First-principles data

monoclinic C3HClTe3 (No. 14), at 4 GPa
functional: DFT (LDA)
theoretical minimum direct band gap: 0.908 eV

C8H6N2S6 (P21/c), at 2 GPa
functional: DFT (r2SCAN)
theoretical minimum direct band gap: 0.710 eV

monoclinic Al3AsGaP3 (No. 6)
functional: hybrid DFT (HSE06)
theoretical minimum direct band gap: 2.141 eV

KYIn2I6 (R3)
functional: r2SCAN-L
theoretical minimum direct band gap: 2.811 eV

trigonal HfS2Se4Zr2 (No. 156), -1.5% biaxial strain in the (0001) plane
functional: hybrid DFT (HSE06)
theoretical minimum direct band gap: 1.643 eV
median photon energy of the optical transitions: 4.128 eV

rhombohedral calcium nitride chloride (No. 166)
functional: HSE06@PBE
theoretical minimum direct band gap: 3.705 eV

orthorhombic ordered Cs0.75Na0.25Te (No. 71), +1.6% uniaxial strain along [001], other dimensions held
functional: hybrid DFT (HSE06)
theoretical minimum direct band gap: 1.582 eV
strain-induced change in total energy: 0.969 meV per atom
uniaxial stress σ (positive in tension): 0.410 GPa

orthorhombic PbS2Sn (No. 38)
functional: hybrid DFT (HSE06)
theoretical minimum direct band gap: 1.314 eV

TlAlO2 (Ima2), on the lattice of TlGaO2
functional: DFT (r2SCAN)
theoretical minimum direct band gap: 3.258 eV

monoclinic sulfur (No. 14), -2.4% biaxial strain in the (100) plane
functional: HSE03
theoretical minimum direct band gap: 3.091 eV

CdHg2S2Se (Cmc21), at 1.5 GPa
functional: B3LYP
theoretical minimum direct band gap: 1.157 eV

triclinic AlGaLi2SSe3 (No. 1)
functional: r2SCAN0
theoretical minimum direct band gap: 4.802 eV

monoclinic lanthanum tantalate
functional: DFT (PBEsol)
theoretical minimum direct band gap: 3.580 eV

ZrPtS4 (P2/m), +1% uniaxial strain along [001], other dimensions held
functional: r2SCAN+D3(BJ)
theoretical minimum direct band gap: 1.142 eV

rhombohedral ordered In0.75Ga0.25Se (No. 160), -1% biaxial strain in the (0001) plane
functional: evGW0@PBEsol
theoretical minimum direct band gap: 1.507 eV

Li2CdSiSe4 (I-42m)
functional: hybrid DFT (HSE06)
theoretical minimum direct band gap: 2.955 eV
hole effective mass (harmonic mean over directions): 1.220 m_e